Computed values

barium diazide (BaN6) (P2_1/m), (0 1 0)-oriented surface, 4.3 Å film
functional: r2SCAN meta-GGA
EA: 2.0 eV

2H-BaNiO3 (P63/mmc), (11-20) surface, 11.2 Å film
functional: r²SCAN+rVV10
EA: 4.0 eV

rhombohedral CrCl3 (R-3), sheet, 1 layer
functional: HSE06 hybrid DFT
EA: 4.5 eV

AgAlS2 (R-3m), (11-20) surface, 12.3 Å film
functional: vdW-DF2
EA: 4.6 eV

Bi1 Na1 Sr1 (P-62m), (10-10)-oriented surface, 14.4 Å film
functional: sX-LDA
EA: 2.8 eV

Bi3InSe6 (Cmc21), (100) surface, 11.5 Å film
functional: r2SCAN meta-GGA
EA: 3.7 eV

Bi5Sb7 (Cm), (010) surface, 13.2 Å film
functional: BEEF-vdW
remark: doubtful: the cells may differ in a second way, such as a distortion that only some of them made, so their differences needn't come from the stated change
EA: 4.4 eV

MgCu4P2 (P42/mnm), (001) surface, 3.7 Å film
functional: HSEsol
remark: doubtful
EA: 4.2 eV